Task: estimate the MS2 result for AgCu (P4/mmm, tetragonal) (-1.5% strain applied along the [001] axis) (remark: doubtful: the k-mesh, or the interpolation on it, may be too coarse).
Answer: strain energy per atom 1.509 meV per atom and stress along the uniaxial loading direction (positive for tension) -1.475 GPa

Task: estimate the non-SCC DFTB (tight binding) result for high quartz (silica) (+1.5% strain along the [1-100] axis, no transverse cell relaxation).
Answer: strain energy per atom 1.898 meV per atom and stress along the uniaxial loading direction (positive for tension) 3.117 GPa

Task: estimate the GFN1-xTB (tight binding) result for Cu4Cl3Br (P3m1) (+1.2% uniaxial strain along [1-100]).
Answer: strain energy per atom 0.348 meV per atom and stress along the uniaxial loading direction (positive for tension) 0.435 GPa

Q: What does DFT-PBEsol give for Ga3AlO6 (Cm) (-1% uniaxial strain along [001])?
A: The strain energy per atom is 0.794 meV per atom and the stress along the uniaxial loading direction (positive for tension) is -2.323 GPa.